Simulation summary

HSE06 on r2SCAN+rVV10 geometries predicts that the (010) 180° DW in polar Pca21-phase HfO2 (with the tetragonal pattern reversed and the polar layers in register, which is locally Pbca) (remark: not checked against measurements) has a domain wall formation energy per unit area of -20.8 mJ/m².
r2SCAN+rVV10 predicts that the 180° polarization domain wall on (11-20) in wurtzite-structure Al0.667Mg0.167Zr0.167N (armchair IDB, one randomly generated alloy supercell, N = 240 sites) (remark: not checked against measurements) has a domain wall formation energy per unit area of 237 mJ/m² and a mean ΔE_DW,mig (flat wall, single step) of 154 mJ/m².
DFT-r2SCAN predicts that the 180° polarization domain wall on (10-10) in wurtzite-structure CuI (zigzag 180° wall with IDB* atomic structure, +3% biaxial strain ⊥ P_s) (remark: not checked against measurements; the functionals may have ended in unlike forms of the wall) has a domain wall formation energy per unit area of 47.7 mJ/m².
LDA on r2SCAN+rVV10 geometries gives the 180° polarization domain wall on (21-30) in wurtzite-structure CuBr (stepped IDB* (a kink each 2½ cells), propagating through movement of those kinks) (remark: not checked against measurements; the cell's two walls may interact; the functionals may have ended in unlike forms of the wall) a domain wall formation energy per unit area of 16.2 mJ/m².